{"formula": "cubic InAs(110)/chalcopyrite AgGaTe2(110) interface", "xc": "r²SCAN+rVV10 with dielectric-dependent hybrid r²SCAN band edges", "remark": "not checked against measurements", "VBM of InAs relative to AgGaTe2 [eV]": -0.05, "CBM of InAs relative to AgGaTe2 [eV]": -0.92}
{"formula": "wurtzite-stannite Cu2ZnSiS4(110)/cubic SnF3(100) interface", "xc": "r²SCAN+rVV10 with HSE06 band edges", "VBM of Cu2ZnSiS4 relative to SnF3 [eV]": 2.45, "CBM of Cu2ZnSiS4 relative to SnF3 [eV]": 1.18}
{"formula": "rhombohedral RhF3(01-12)/hexagonal WS2(0001) junction", "xc": "r²SCAN+rVV10", "work of separation [J/m^2]": 0.34, "shortest nearest-neighbor distance across the interface [angstrom]": 2.69, "dipole potential step across the interface [eV]": 2.18}
{"formula": "B1 MgO(100)/InSe(0001) [P-6m2] junction", "xc": "r²SCAN+rVV10", "work of separation [J/m^2]": 0.30, "shortest nearest-neighbor distance across the interface [angstrom]": 3.21, "dipole potential step across the interface [eV]": 0.02}